First-principles data

When chalcopyrite GaAgTe2 (+3% biaxial strain parallel to (110), zero out-of-plane strain) is calculated with r2SCAN (remark: without LO-TO splitting), the ω_max(Γ) is 187 cm⁻¹.

When CrYF6 (No. 148) (-4.5% biaxial strain parallel to (0001)) is calculated with WC, the highest spin moment of any atom is 2.691 Bohr magnetons.

When RhLaF6 (No. 148) is calculated with AM05 (remark: doubtful: it relaxed to a cell whose proportions differ from the given one's by over 8%), the formation energy per atom is -2.93 eV/atom.

When RhSc4Mg3 (No. 123) is calculated with HSE06 (remark: doubtful), the net magnetization is 0.05 Bohr magnetons per atom.

We ran HSE06 on Ga2AgPt2 (No. 164) and found that its mean atomic volume is 17.2 Å³ per atom.

When Rb6OTe2 (No. 164) is calculated with SevenNet-l3i5 (machine-learned potential), the bulk modulus K is 16 GPa.

When C2BiO3 (No. 12) (-2.4% biaxial strain parallel to (100), zero out-of-plane strain) is calculated with rVV10, the strain energy per atom is 9.538 meV per atom and the average in-plane stress (tensile positive) is -4.736 GPa.

When HgZn3S2Se2 (Cmm2) is calculated with HSE06, the formation energy per atom is -0.74 eV/atom.

We ran PET-OMat-S (machine-learned potential) on AgCaSb (No. 216) and found that its Voigt–Reuss–Hill shear modulus is 23.06 GPa, its Young's modulus E in the Hill approximation is 59.80 GPa, its stiffness matrix element C11 is 72.24 GPa, its stiffness matrix element C12 is 37.32 GPa, its stiffness matrix element C44 is 27.79 GPa and its ν (Hill average) is 0.296.

When MgIr2Sn2 (P-3m1) (+1.5% biaxial strain in the (11-20) plane) is calculated with HSE06, the density of states within about 0.2 eV of the Fermi energy is 0.316 states/eV per atom, the strain energy per atom is 6.581 meV per atom and the average in-plane stress (tensile positive) is 3.608 GPa.

We ran HSE06 on SrInSn (P63mc) (on the lattice of SrHgSn) and found that its computed bandgap energy is 0.00 eV.

We ran WC on KRbAl2S4 (Pm) and found that its mean atomic volume is 30.3 Å³ per atom.